DFT results

| compound | system | functional | remark | result |
|---|---|---|---|---|
| Sb2Se2Te | sheet | DFT (LDA) | doubtful: it includes the strain energy of another functional's geometry | ΔHf -0.15 eV/atom |
| PbAl2GeI2 | two-dimensional structure, two layers, parallel, I over Pb | DFT (LDA) | doubtful | work function 3.97 eV |